180° domain wall on the (31-40) plane in wurtzite ZnS, an IDB* with a kink every 3½ cells, whose step moves those kinks, at +2% biaxial strain across the polar axis by r2SCAN+rVV10 → avg. Zn bond length, mid-domain 2.348 Å, d_mean(Zn) at the domain wall 2.348 Å, mean bond length of Zn at the moving wall's transition state 2.345 Å